DFT results

cubic AlAs(110)/orthorhombic AlInN₂(100) [wurtzite (11-20)]
functional: r2SCAN+rVV10 with HSE06 band edges
ΔEv (AlAs relative to AlInN₂): 0.689 eV
ΔEc (AlAs relative to AlInN₂): 0.154 eV

cubic BaF₂(111) deposited on cubic GaSb(111)A, coincidence cell 2
functional: r2SCAN+rVV10
work of separation: 0.645 J/m²
shortest distance across the interface: 2.09 Å
interfacial dipole: -1.19 eV

P42/mnm TiO2(110) on F-43m CuI(110)
functional: r2SCAN+rVV10 with HSE06 band edges
ΔEv (TiO₂ relative to CuI): -2.34 eV
ΔEc (TiO₂ relative to CuI): -1.52 eV

R-3m KNdS2(0001) on P63/mmc InSe(0001)
functional: r2SCAN+rVV10
work of separation: 0.243 J/m²
shortest distance across the interface: 3.51 Å
interfacial dipole: -2.06 eV

orthorhombic WV₃B₂ (space group #38)
functional: r²SCAN
atomic volume: 10.9 A^3/atom

P63/mmc Mg(0001) on I4/mmm In(101)
functional: r2SCAN+rVV10
work of separation: 1.15 J/m²
shortest distance across the interface: 2.92 Å
contact potential Vc: -0.0742 eV

Mg/InAs(110)
functional: r2SCAN with HSE06 band edges
remark: this method failed a lab check: a barrier's change between two contacts on one III–V crystal; this method failed a lab check: a barrier's change between two nitrides or other such compounds on Si or Ge
Schottky barrier Φn: -0.692 eV
Schottky barrier Φp: 0.941 eV

R-3m Y2C(0001) on P63/mmc Nb2AlC(0001)
functional: r2SCAN+rVV10
work of separation: 3.06 J/m²
shortest distance across the interface: 3.14 Å
contact potential Vc: -0.784 eV

tetragonal CuGaS₂(110) deposited on monoclinic Cu₂SnS₃(010)
functional: r2SCAN+rVV10
work of separation: 1.33 J/m²
shortest distance across the interface: 2.26 Å
interfacial dipole: -0.176 eV

fcc Cu(100) deposited on orthorhombic Ir₂Si(100), coincidence cell 3
functional: r2SCAN+rVV10
work of separation: 3.64 J/m²
shortest distance across the interface: 2.33 Å
contact potential Vc: -0.0981 eV

film of V(110) on LaScO₃(100) (orthorhombic perovskite type)
functional: r2SCAN+rVV10
interlayer distance at the interface: 1.41 Å

cubic AgBr(100)/anosovite-type Ta₃N₅(001)
functional: r2SCAN+rVV10 with HSE06 band edges
ΔEv (AgBr relative to Ta₃N₅): 0.663 eV
ΔEc (AgBr relative to Ta₃N₅): 0.372 eV

Sn on GaAs(001)
functional: r2SCAN with HSE06 band edges
remark: this method failed a lab check: a barrier's change between two contacts on one III–V crystal; this method failed a lab check: a barrier's change between two nitrides or other such compounds on Si or Ge
Schottky barrier Φn: 0.543 eV
Schottky barrier Φp: 0.682 eV
expt.: Sn on GaAs: Schottky barrier for electrons 0.8 eV ((100) face, n-type, clean surface, C-V)

cubic Ti₃MgN (space group #221)
functional: r²SCAN
magnetization M: 0.00 μ_B/atom

tetragonal Cu₂Ti₂Y₂O (space group #139)
functional: r²SCAN
atomic volume: 17.1 A^3/atom

hexagonal Mg(101̄1) deposited on B1 MgO(100), coincidence cell 2
functional: r2SCAN+rVV10
remark: this method failed a lab check: work of separation
work of separation: 0.563 J/m²